According to r²SCAN, Ba2Sm2MnFe2ScO11 (P21) has a B_0 of 139 GPa.

At the r2SCAN+rVV10 level, MnBiO2F (Cc) shows a B_0 of 68 GPa.

According to r²SCAN, Mg8NiIn2 (Immm) has a B_0 of 47 GPa.

According to r²SCAN, Mn4CrB3 (I4/mcm) has a B_0 of 199 GPa.

At the PBEsol level, NiFeSi (Pnma) shows a B_0 of 227 GPa.

At the r2SCAN+U level, Fe2NaSbO6 (Pbcm) shows a B_0 of 150 GPa.

At the r2SCAN+U+rVV10 level, WNbAl2O4Cl8 (C2/m) shows a B_0 of 46 GPa.

At the r²SCAN level, Ru2Sm2Ce (C2/c) shows a B_0 of 77 GPa.

According to r2SCAN+rVV10, MgSiF6 (R-3) has a B_0 of 39 GPa.

According to r²SCAN, CuLaS2 (P3m1) has a B_0 of 67 GPa.

According to r²SCAN, HoFeC2 (Cc) has a B_0 of 169 GPa.

At the r²SCAN level, Ni2Na3O6 (C2/m) shows a B_0 of 111 GPa.